DFT-r2SCAN predicts that As1 Bi1 K2 Rb4 (space group No. 156) has a theoretical band gap of 0.2 eV. DFT-r2SCAN gives the (110) face of Al1 Y2 Zn1 (space group No. 225) (12.6-Å-thick slab) a mean distance to the nearest neighbour of 3.071 Å, a distance between the film's outermost nuclei of 10.25 Å and a shortest distance between two atoms of 3.004 Å. WC predicts that F2 Mg1 Mn1 O8 P2 V1 (space group No. 2) has a largest spin moment on one atom of 4.053 μB. DFT-HSE06 gives Ga_{i}× in Ag4 Ga3 Mg1 Sr2 (space group No. 115) (supercell size: 30 atoms) a density of states within about 0.4 eV of the Fermi level of 0.395 states/eV per atom. DFT-PBEsol predicts that P_{Te} in C2 Te1 Y4 (space group No. 11) (1 out of 4) has a density of states within about 0.4 eV of the Fermi level of 0.514 states/eV per atom. DFT-r2SCAN predicts that the (010) face of Li3 O4 Ta1 (space group No. 12) (6.1-Å-thick slab) has a surface energy of 1.2 J/m2. r2SCAN+rVV10 gives a neutral H vacancy in Ni2H (space group P-3m1) (27-atom cell) a density of states within about 0.4 eV of the Fermi level of 1.050 states/eV per atom, a spin polarisation near the Fermi level of -63.50 %, a net spin moment of the cell of 7.65 μB and a largest spin moment on one atom of 0.585 μB. DFT-PBEsol predicts that the (110) face of Al1 Co2 Si1 (space group No. 123) (11.4-Å-thick slab) has a density of states within about 0.2 eV of the Fermi level of 0.599 states/eV per atom. HSEsol predicts that Ni2 O7 V2 (space group No. 15) (remark: not the ground state) has a largest spin moment on one atom of 1.708 μB. DFT-PBEsol gives Al1 Hf1 Pt1 (space group No. 190) a density of states within about 0.4 eV of the Fermi level of 0.410 states/eV per atom. DFT-r2SCAN gives the (100) face of Cu1 In1 (space group No. 87) (14.1-Å-thick slab) a density of states within about 0.2 eV of the Fermi level of 0.373 states/eV per atom. DFT (LDA) predicts that a slab model of the (100) surface of Ca1 In2 Pd4 (with a thickness of about 8 Å, orientation given in the ordered crystal's own axes) has a work function of 4.4 eV.